DFT results

At the r²SCAN level, Ru solute at the CSL-matched Cu(111)‖Ti(0001) interface (energetically preferred site, coverage of one solute per 0.66 nm², surface cells matched 4:3, misorientation 30°, Ti in-plane strains -0.6% and -0.6%) (remark: an idealized interface, with no sites tried inside the Ti) shows a nearest Ti neighbor distance of the Ru solute of 2.27 Å, a nearest Cu neighbor distance of the Ru solute of 2.49 Å, a m_Hirshfeld of the Ru solute of 0.00 μ_B and a volume of the Voronoi polyhedron around the Ru solute of 13.0 Å^3.